{"formula": "GaN(10-10), with one NH2 on each top Ga and one H on each top N", "case": "recoil ejection of NH2 from the surface, kick along the outward normal to the group NH2 as a whole, which has 1 N-Ga bond to the surface and whose N lies 0.73 Å below the highest atom, 0.99 nm² cell at 0 K, one trajectory after a recoil of 4.192 eV", "xc": "r²SCAN molecular dynamics", "mag. moment on the NH2 (atomic spheres, 7.94 fs) [μ_B]": 0.00, "mag. moment on the NH2 (atomic spheres, 16.9 fs) [μ_B]": 0.00, "mag. moment on the NH2 (atomic spheres, 30.4 fs) [μ_B]": 0.40, "mag. moment on the NH2 (atomic spheres, 48.4 fs) [μ_B]": 0.54, "mag. moment on the NH2 (atomic spheres, 70.9 fs) [μ_B]": 0.58, "mag. moment on the NH2 (atomic spheres, 97.9 fs) [μ_B]": 0.60}